Simulation summary

With r²SCAN, we obtain for HfO8Ti2Zr [P422] a volume of 10.4 Å3/atom.
With GGA-PBEsol, we obtain for the Pt_Fe defect in BFe2 [I4/mcm] (site fraction 1/16) a ΔE_sub of 0.79 eV.